The etch step (*Si)SiBr3 + Br2(g) → *SiBr + SiBr4(g) (Br2 breaking the last Si-Si back bond) on Si(111) covered by 1 ML H (one per top Si atom) (1.15 nm² cell) was studied in HSE06-D3(BJ)//r2SCAN+rVV10 with a ωB97M-V cluster correction (remark: r2SCAN+rVV10 missed its lab check on barriers; a lower path may exist), where its activation barrier (from the adsorbed state) equals 1.95 eV, its transition-state energy (relative to the separated reactants) equals 1.55 eV, its reverse barrier (from the adsorbed products) equals 4.26 eV and its overall barrier (largest rise from any state to a later one, desorption included) equals 1.95 eV.